Computed values

crystal  space group  system  method  distance from the Cd atom to its nearest neighbour, As (charge 0) [Å]  displacement of the Cd atom from the lattice site (charge 0) [Å]
Al₈SbAs₇  F4̄3m  substitutional Cd on the Al site (Cd_Al), ordered alloy, 16e site, first shell of 3 As and 1 Sb atoms, mean neighbour distance 2.49 Å  DFT-r2SCAN  2.52  0.32